At the r2SCAN+rVV10 with HSE06 band edges level, orthorhombic InOF (011) covered by hexagonal TaSi₂ (10-10) (remark: this method failed a lab check: a barrier's change between two metals on one substrate) shows a φ_Bn of -0.0797 eV and a φ_Bp of 3.22 eV.
According to r2SCAN+rVV10 with HSE06 band edges, cubic NaCl (100) covered by cubic Na (100) (remark: this method failed a lab check: a barrier's change between two metals on one substrate) has a φ_Bn of 1.26 eV and a φ_Bp of 5.42 eV.
At the r2SCAN with HSE06 band edges level, Pd2Si on ZnS(001) (remark: this method failed a lab check: a barrier's change between two contacts on one III–V crystal; this method failed a lab check: a barrier's change between two nitrides or other such compounds on Si or Ge) shows a φ_Bn of 1.83 eV and a φ_Bp of 1.53 eV.
According to r2SCAN+rVV10 with HSE06 band edges, phosphorene monolayer/TiS₂ (remark: this method failed a lab check: a barrier's change between two contacts, against spectra) has a φ_Bn of 1.30 eV and a φ_Bp of 0.222 eV.
At the r2SCAN+rVV10 with HSE06 band edges level, Im-3m Mo(110) on P3121 AlPO4(0001) (remark: this method failed a lab check: a barrier's change between two metals on one substrate) shows a φ_Bn of 2.98 eV and a φ_Bp of 4.87 eV.
According to r2SCAN+rVV10 with HSE06 band edges, hexagonal BN (0001) covered by monoclinic Nb₆C₅ (021) (remark: this method failed a lab check: a barrier's change between two metals on one substrate) has a φ_Bn of 1.59 eV and a φ_Bp of 3.92 eV.
At the r2SCAN+rVV10 with HSE06 band edges level, Cr(110) on La-ended La2SiO5(010) (X1 oxyorthosilicate structure) shows a φ_Bn of 2.05 eV.
At the r2SCAN+rVV10 with HSE06 band edges level, α-In₂Se₃ monolayer (tetrahedral In down)/1T-TaSe₂ (remark: this method failed a lab check: a barrier's change between two contacts, against spectra) shows a φ_Bn of 0.790 eV and a φ_Bp of 0.748 eV.
At the r2SCAN+rVV10 with HSE06 band edges level, Pnma TiB(001) on Fd-3m Si(100) (remark: this method failed a lab check: a barrier's change between two metals on one substrate) shows a φ_Bn of 0.466 eV and a φ_Bp of 0.650 eV.
According to r2SCAN+rVV10 with HSE06 band edges, hexagonal Si₃N₄ (0001) covered by hexagonal C (0001), lattice match 2 (remark: this method failed a lab check: a barrier's change between two metals on one substrate) has a φ_Bn of 3.93 eV and a φ_Bp of 1.86 eV. Measurements on the interface of C with Si3N4 find a valence band offset of 2.7 eV (C's edge is the higher, film, C is epitaxial graphene on 6H-SiC, XPS).
According to r2SCAN+rVV10 with HSE06 band edges, cubic BaZrO₃ (100) covered by TaN (11-20) [P-62m] (remark: this method failed a lab check: a barrier's change between two metals on one substrate) has a φ_Bn of 2.09 eV and a φ_Bp of 2.59 eV.
According to r2SCAN+rVV10 with HSE06 band edges, cubic ZnS (100) covered by cubic YRh₂ (100), lattice match 2 (remark: this method failed a lab check: a barrier's change between two metals on one substrate) has a φ_Bn of 1.53 eV and a φ_Bp of 1.87 eV.